Calculated properties

Compound & Symmetry & Functional & Remark & ΔH$_{mix}$ relative to Pb$_2$Sn$_2$S$_3$Te (Pmm2) and Pb$_2$Sn$_2$Se$_3$Te (Pmm2) [meV/atom] \\
\hline
Sn$_2$Pb$_2$Se$_2$STe & Pmm2 & Hartree-Fock & doubtful: it includes the strain energy of another functional's geometry & 6.367 \\
Sn$_4$Pb$_4$Se$_5$STe$_2$ & Fmm2 & DFT-r2SCAN & - & -1.909 \\
Pb4Sn4SeS5Te2 & Fmm2 & DFT-HSE06 & doubtful: it includes the strain energy of another functional's geometry & 6.326 \\